CuIn2GeO6 [#62] by r²SCAN+rVV10 => density 6.74 g/cm3, decomposition energy (negative if stable) 25 meV/atom, cohesive energy per atom 4.73 eV atom⁻¹